Simulation summary

r2SCAN+rVV10 shifted to the HSE06 gap run on GdLiRb₂Cl₆ (#225) finished: refractive index at long wavelengths = 1.65, electronic permittivity = 2.73, refractive index at 589 nm = 1.67, Abbe number = 53, onset of direct absorption at 1 per μm = 6.23 eV, theoretical onset above band gap = 0.08 eV
r2SCAN+rVV10 shifted to the HSE06 gap run on ZnCaSrSbAs (#36) finished: refractive index at long wavelengths = 3.23, electronic permittivity = 10.4, refractive index at 589 nm = 3.78, birefringence at long wavelengths = 0.121, birefringence at 589 nm = 0.093, onset of direct absorption at 1 per μm = 1.06 eV